GeSc2Se2Te2 (Pmm2) by HSE06 => theoretical bandgap energy 0.69 eV
Cd3SeTe2 (Pm), neutral Te-on-Se antisite (site 2 of 2), 24-atom cell, from the pure elements by PET-OMAD-S (machine-learned potential) => formation energy 0.37 eV
CoCu(100) surface (C2/m, No. 12), t_film = 12.3 Å by PBE => D(E) averaged from about 0.2 eV below to about 0.2 eV above EF 0.893 states/eV per atom, spin polarization near the Fermi level -63.72 %, maximum local spin moment 1.692 μ_B
Pb4SO3, two-dimensional (2D) nanosheet by HSEsol => theoretical bandgap energy 2.39 eV
HZO (HfZrO4) (P21, No. 4), (001) surface plane, t_film = 10.4 Å by PBE => electron affinity (EA) 1.02 eV
hafnium titanate (HfTiO4) (P21/m, No. 11), v_Ti^0 defect, cell size N_atoms = 24 by PBE => net spin magnetic moment per cell 2 μ_B, maximum local spin moment 0.620 μ_B
TaVN2(11-20) surface (P-6m2, No. 187), t_film = 8.5 Å by PBE => D(E) averaged from about 0.2 eV below to about 0.2 eV above EF 0.374 states/eV per atom, spin polarization near the Fermi level -6.78 %, maximum local spin moment 0.945 μ_B
AgAlSSe (Cc, No. 9) by PET-OMAD-S+D3(BJ) (machine-learned potential) => K0 57 GPa
indium monosulfide (InS) (P63/mmc, No. 194), two-dimensional (2D) nanosheet, 2 ML by PBEsol => ionisation energy 6.09 eV
Al3N2As (P3m1), (11-20) surface, 6.5 Å film by PBEsol => ionisation energy 4.56 eV
CdMgZn2S3Se (Cm) by r2SCAN+rVV10 => volume per atom 22.2 Å³/atom
MoSeTe (P63mc) by rev-vdW-DF2 => hole conductivity effective mass (directional harmonic mean) 1.160 m_0